DFT results

bare amorphous InGaZnO4, surface Ga atom (bonded to 3 O, and to N of the adsorbate; 1.1 Å below the adsorbate-free surface's top heavy atom) beside reacted SiH3(NiPr2) (split into C6H16NSi (on Ga and O) and H (on Zn)), coverage 0.86 per nm² by r2SCAN ΔSCF on r2SCAN+rVV10 geometries (remark: its lab check passed, but had no case like this; one small patch, and a learned potential made the glass; its calibration, in a metal, may not carry over; other products may be lower) → Ga 2p3/2 core ionization energy (relative to the vacuum level of the surface with no adsorbate, calibrated using one experimental peak) 1124.01 eV
bare W(110) slab, C atom (in C3H9Si; bonded to 3 H and Si) of reacted SiMe3Cl (split into C3H9Si (on W) and Cl (on W)), adsorbate coverage of 0.88 per nm² by r2SCAN ΔSCF on r2SCAN+rVV10 geometries (remark: its lab check passed, but had no case like this; other products may be lower) → C 1s core-level binding energy (CLBE, Fermi-level reference, aligned to one measured peak) 283.74 eV
MoBr(CO)⁻ + Br dissociation channel of electron attachment to an isolated MoBr2(CO) molecule by r2SCAN-D4//ωB97X-D3(BJ) (remark: not checked against measurements) → 0 K thermochemical limit for the reaction 1.48 eV
the reaction NH2* → NH* + H* on Si-terminated CoSi2(111) by rev-vdW-DF2 (remark: this method missed its lab check) → energy barrier for the surface reaction from the adsorbed initial state 1.51 eV